Simulation summary

amorphous InGaZnO4 (cooled at 3 K/ps), O atom (bonded to 1 In, 1 Ga and 1 Zn; 3.63 Å from the defect) at an O vacancy holding one H (charge +1; as H on metal; the missing O was bonded to 1 In, 1 Ga and 1 Zn; nearest metals In at 1.7 Å, Ga at 2.1 Å, Zn at 2.2 Å, Zn at 2.8 Å and Ga at 3.0 Å) | LAK on r²SCAN geometries (remark: such values missed their lab check; a learned potential made the glass) | ¹⁷O quadrupole coupling C_Q (eQV_zz/h): 4.75 MHz
amorphous phase of In-Ga-Zn-O with 2:2:1 cation stoichiometry, O atom (bonded to 3 In and 1 Ga; 3.76 Å from the defect) at interstitial H (charge -1; as a hydroxyl; nearest metals Ga at 2.6 Å, In at 2.6 Å, Ga at 2.6 Å, In at 2.7 Å and Ga at 3.1 Å) | LAK on r²SCAN geometries (remark: such values missed their lab check; a learned potential made the glass; it may ionize in a larger cell; metals trap two of the electrons, and in HSE06 such forms are almost never as stable as charge +1) | ¹⁷O quadrupole coupling C_Q (eQV_zz/h): 3.42 MHz
amorphous In-Ga-Zn oxide (In:Ga:Zn = 5:1:6), O atom (bonded to 3 In and 1 Zn; 3.21 Å from the defect) at interstitial H (charge +1; as a hydroxyl; nearest metals Zn at 2.5 Å, In at 2.5 Å, Ga at 2.6 Å, Zn at 2.7 Å and Zn at 3.0 Å) | LAK on r²SCAN geometries (remark: such values missed their lab check; a learned potential made the glass; includes a lasting rearrangement of the glass) | ¹⁷O quadrupole coupling C_Q (eQV_zz/h): -0.68 MHz
amorphous phase of In-Ga-Zn-O with 5:1:3 cation stoichiometry, O atom (bonded to 3 In and 1 Zn; to 2 In and 1 Zn without the defect; 3.43 Å from the defect) at an O vacancy (charge 0; the missing O was bonded to 4 In; nearest metals In at 1.8 Å, In at 2.2 Å, In at 2.3 Å, In at 2.5 Å and In at 3.7 Å) | LAK on r²SCAN geometries (remark: such values missed their lab check; a learned potential made the glass) | ¹⁷O quadrupole coupling C_Q (eQV_zz/h): 2.36 MHz
amorphous phase of In-Ga-Zn-O with 1:1:4 cation stoichiometry, O atom (bonded to 1 Ga and 3 Zn; 3.69 Å from the defect) at an O vacancy (charge 0; the missing O was bonded to 1 In, 1 Ga and 1 Zn; nearest metals In at 1.9 Å, Zn at 2.0 Å, Ga at 2.0 Å, Zn at 3.2 Å and Zn at 3.3 Å) | LAK on r²SCAN geometries (remark: such values missed their lab check; a learned potential made the glass; it may ionize in a larger cell; the sign means little, as η is near 1) | ¹⁷O quadrupole coupling C_Q (eQV_zz/h): -2.08 MHz
amorphous phase of In-Ga-Zn-O with 2:1:1 cation stoichiometry, O atom (bonded to 3 In and 1 Zn; 3.44 Å from the defect) at an O vacancy holding two H (charge +2; as one H on metal and a hydroxyl; the missing O was bonded to 4 In; nearest metals In at 2.0 Å, In at 2.3 Å, In at 2.4 Å, In at 2.7 Å and In at 3.6 Å) | LAK on r²SCAN geometries (remark: such values missed their lab check; a learned potential made the glass) | ¹⁷O quadrupole coupling C_Q (eQV_zz/h): -3.69 MHz
amorphous Ga2O3, O atom (bonded to 3 Ga; 2.61 Å from the defect) at an O vacancy holding two H (charge +2; as one H on metal and a hydroxyl; the missing O was bonded to 3 Ga; nearest metals Ga at 1.8 Å, Ga at 1.8 Å, Ga at 2.6 Å, Ga at 3.1 Å and Ga at 3.5 Å) | HSE06 on r²SCAN geometries (remark: such values missed their lab check; a learned potential made the glass) | ¹⁷O quadrupole coupling C_Q (eQV_zz/h): 6.83 MHz
amorphous phase of In-Ga-Zn-O with 3:1:2 cation stoichiometry, O atom (bonded to 4 In; 2.60 Å from the defect) at an O vacancy holding two H (charge +2; as one H on metal and a hydroxyl; the missing O was bonded to 4 In; nearest metals In at 2.0 Å, In at 2.2 Å, In at 2.3 Å, In at 2.5 Å and Ga at 3.5 Å) | r²SCAN (remark: such values missed their lab check; a learned potential made the glass; includes a lasting rearrangement of the glass) | ¹⁷O quadrupole coupling C_Q (eQV_zz/h): -2.38 MHz | quadrupolar asymmetry parameter ηQ: 0.41
amorphous phase of In-Ga-Zn-O with 1:4:1 cation stoichiometry, O atom (bonded to 2 Ga and 1 Zn; 3.34 Å from the defect) at interstitial H (charge +1; as a hydroxyl; nearest metals Ga at 2.5 Å, Zn at 2.5 Å, In at 3.0 Å, Ga at 3.4 Å and In at 3.4 Å) | LAK on r²SCAN geometries (remark: such values missed their lab check; a learned potential made the glass; the sign means little, as η is near 1) | ¹⁷O quadrupole coupling C_Q (eQV_zz/h): -4.16 MHz
amorphous phase of In-Ga-Zn-O with 1:3:6 cation stoichiometry, O atom (bonded to 1 In, 1 Ga and 2 Zn at 1.90 to 2.47 Å), defect-free, quenched sample 4 | HSE06 on r²SCAN geometries (remark: such values missed their lab check; a learned potential made the glass) | ¹⁷O quadrupole coupling C_Q (eQV_zz/h): 1.70 MHz
amorphous phase of In-Ga-Zn-O with 2:1:3 cation stoichiometry, O atom (bonded to 1 In, 1 Ga and 2 Zn; to 1 Ga and 2 Zn without the defect; 3.41 Å from the defect) at interstitial H (charge +1; as a hydroxyl; nearest metals Zn at 2.3 Å, Zn at 2.4 Å, Ga at 2.5 Å, In at 2.9 Å and In at 2.9 Å) | LAK on r²SCAN geometries (remark: such values missed their lab check; a learned potential made the glass) | ¹⁷O quadrupole coupling C_Q (eQV_zz/h): -2.55 MHz
amorphous phase of In-Ga-Zn-O with 4:2:3 cation stoichiometry, O atom (bonded to 1 In, 2 Ga and 1 Zn at 1.89 to 2.61 Å), defect-free, quenched sample 2 | HSE06 on r²SCAN geometries (remark: such values missed their lab check; a learned potential made the glass) | ¹⁷O quadrupole coupling C_Q (eQV_zz/h): -3.51 MHz
amorphous In-Zn oxide (In:Zn = 1:1), O atom (bonded to 1 In and 3 Zn; 2.61 Å from the defect) at an O vacancy holding one H (charge -1; as H on metal; the missing O was bonded to 4 In; nearest metals In at 1.9 Å, In at 2.1 Å, In at 2.3 Å, In at 2.6 Å and Zn at 3.1 Å) | HSE06 on r²SCAN geometries (remark: such values missed their lab check; a learned potential made the glass; it may ionize in a larger cell; metals trap two of the electrons, and in HSE06 such forms are almost never as stable as charge +1; the sign means little, as η is near 1) | ¹⁷O quadrupole coupling C_Q (eQV_zz/h): 2.12 MHz
amorphous ternary oxide containing gallium and zinc in a mole ratio of 5 to 1, O atom (bonded to 3 Ga and 1 Zn; 1.98 Å from the defect) at an O vacancy holding one H (charge +1; as H on metal; the missing O was bonded to 3 Ga; nearest metals Ga at 1.8 Å, Ga at 2.0 Å, Ga at 2.0 Å, Zn at 3.2 Å and Ga at 3.4 Å) | LAK on r²SCAN geometries (remark: such values missed their lab check; a learned potential made the glass; includes a lasting rearrangement of the glass) | ¹⁷O quadrupole coupling C_Q (eQV_zz/h): 1.97 MHz
amorphous ternary oxide containing indium and zinc in a mole ratio of 2 to 1, O atom (bonded to 2 In and 2 Zn; 2.89 Å from the defect) at interstitial H (charge +1; as a hydroxyl; nearest metals Zn at 2.7 Å, In at 2.7 Å, In at 2.9 Å, Zn at 3.0 Å and In at 3.2 Å) | r²SCAN (remark: such values missed their lab check; a learned potential made the glass) | ¹⁷O quadrupole coupling C_Q (eQV_zz/h): -1.19 MHz | quadrupolar asymmetry parameter ηQ: 0.66
amorphous ternary oxide containing indium and gallium in a mole ratio of 1 to 1, O atom (bonded to 1 In and 2 Ga; 2.89 Å from the defect) at interstitial H (charge -1; as H on metal; nearest metals In at 1.7 Å, In at 2.0 Å, Ga at 3.2 Å, Ga at 3.5 Å and In at 3.5 Å) | HSE06 on r²SCAN geometries (remark: such values missed their lab check; a learned potential made the glass; usually not the lowest form at this charge; includes a lasting rearrangement of the glass) | ¹⁷O quadrupole coupling C_Q (eQV_zz/h): 4.71 MHz
amorphous In-Ga-Zn oxide (In:Ga:Zn = 1:1:2), O atom (bonded to 2 In and 2 Zn; 3.07 Å from the defect) at an O vacancy holding one H (charge +1; as H on metal; the missing O was bonded to 2 In and 2 Zn; nearest metals Zn at 1.9 Å, In at 2.1 Å, In at 2.5 Å, Zn at 3.0 Å and Ga at 3.4 Å) | LAK on r²SCAN geometries (remark: such values missed their lab check; a learned potential made the glass) | ¹⁷O quadrupole coupling C_Q (eQV_zz/h): -2.24 MHz
amorphous phase of In-Ga-Zn-O with 4:1:1 cation stoichiometry, O atom (bonded to 4 In at 2.12 to 2.30 Å), defect-free, quenched sample 4 | r²SCAN with semicore states (remark: such values missed their lab check; a learned potential made the glass) | ¹⁷O quadrupole coupling C_Q (eQV_zz/h): -1.42 MHz
amorphous Ga-Zn oxide (Ga:Zn = 1:2), O atom (bonded to 2 Ga and 1 Zn at 1.83 to 1.96 Å), defect-free, quenched sample 2 | r²SCAN with semicore states (remark: such values missed their lab check; a learned potential made the glass) | ¹⁷O quadrupole coupling C_Q (eQV_zz/h): 5.83 MHz
amorphous ternary oxide containing indium and gallium in a mole ratio of 1 to 2, O atom (bonded to 2 In and 2 Ga at 1.98 to 2.34 Å), defect-free, quenched sample 2 | r²SCAN (remark: such values missed their lab check; a learned potential made the glass) | ¹⁷O quadrupole coupling C_Q (eQV_zz/h): -3.52 MHz | quadrupolar asymmetry parameter ηQ: 0.79
amorphous ternary oxide containing indium and zinc in a mole ratio of 1 to 3, O atom (bonded to 3 In and 2 Zn; 3.03 Å from the defect) at an O vacancy (charge 0; the missing O was bonded to 3 In and 1 Zn; nearest metals In at 2.0 Å, In at 2.0 Å, In at 2.7 Å, Zn at 2.7 Å and Zn at 2.9 Å) | LAK on r²SCAN geometries (remark: such values missed their lab check; a learned potential made the glass; it may ionize in a larger cell) | ¹⁷O quadrupole coupling C_Q (eQV_zz/h): 1.46 MHz